Computed values

Formula & Symmetry & System & Method & Average volume per atom [Å^3/atom] \\
\hline
La2Ga2O2Se3S & Pmc21 & - & r2SCAN+D3(BJ) & 19.7 \\
ZnBe2Se3 & Cc & - & PBEsol+D3(BJ) & 18.1 \\
delafossite AgLuO2 & - & - & hybrid DFT (HSE06) & 15.8 \\
zinc blende SnGe & - & +1.5% biaxial strain in the (001) plane & TM & 28.6 \\
GaCu2Zn4 & I4/mmm & - & PET-OMat-S (machine-learned potential) & 15.3 \\
Al2ScN3 & Imm2 & - & DFT (r2SCAN) & 11.7 \\
Pt2Cu5Ni & I4/mmm & -2% biaxial strain in the (100) plane & HSEsol & 11.9 \\
Al5Cu & C2/m & - & DFT (r2SCAN) & 15.1 \\
NiAs-type MgSe & - & -0.75% biaxial strain in the (0001) plane & MS0 & 20.2 \\
SnSc6SiO2 & Fm-3m & - & MACE-MPA-0 (machine-learned potential) & 17.4 \\
AlPtTi & P63/mmc & - & r2SCAN+SOC & 15.2 \\
Cd2ZnBeSeTe3 & Amm2 & - & MS-B86bl & 28.8 \\